Calculated properties

Within DFT (r2SCAN), a (110)-oriented Ti<sub>4</sub>Co<sub>5</sub>Ag surface (P4/mmm) (d<sub>slab</sub> = 4.2 Å) is found to have an electron work function of 4.10 eV.